Computed values

crystal & symmetry & functional & result \\
\hline
RbCsSc2Te4 & P-6m2 & GGA-PBEsol & V/N 33.6 A^3/atom \\
Zn$_2$Au$_2$Cs$_2$Te$_3$Se & Cm & BEEF-vdW & formation energy -0.67 eV per atom \\